Computed values

Formula; Space group; Theory; Calculated density [g/cm³]; Nearest-neighbor distance averaged over all atoms [Å]; Lattice parameter a [Å]; Unit cell dimension b [Å]; c [Å]; Average of the 12 shortest interatomic distances from the Sn site [Å]
HfTi2Sn; Pmmm; PBEsol; 8.722; 2.909; 3.193; 3.733; 6.277; 2.991